Simulation summary

Formula	Space group	System	Functional	Defect formation enthalpy ΔHf [eV]
NiThSbN	P4/nmm	neutral N vacancy, N-rich	r2SCAN meta-GGA	2.5
rutile MnO2	-	neutral O vacancy, O-rich	r2SCAN+U	2.7
GeSi4O25As6	R-3	neutral O vacancy, O-rich	r2SCAN meta-GGA	2.2
VAlO4	P-1	neutral O vacancy, O-rich	r2SCAN meta-GGA	4.2
VKTeO6	Ima2	neutral O vacancy, O-rich	r2SCAN+U	2.3
TaO5As	P212121	neutral O vacancy, O-rich	r2SCAN meta-GGA	2.3
sulvanite NbCu3Se4	-	neutral Se vacancy, Se-rich	r2SCAN meta-GGA	4.0
double perovskite TaGaCa2O6	-	neutral O vacancy, O-rich	r2SCAN meta-GGA	6.0
KBiO3	Pn-3	neutral O vacancy, O-rich	r2SCAN meta-GGA	1.6